Simulation summary

r2SCAN+rVV10 run on monolayer CuInP2S6 in the CuInP2S6-type structure, in a form with no polar shift, on the polar form's lattice (remark: not checked against measurements) finished: relative energy (polar phase taken as zero) = 255.25 meV per 10-atom cell
r2SCAN+rVV10 run on CuInP2S6-type monolayer of CuInP2Se6, in a form that is antipolar, with alternate rows of cells reversed, on the polar form's lattice (remark: not checked against measurements) finished: relative energy (polar phase taken as zero) = -19.7 meV per 10-atom cell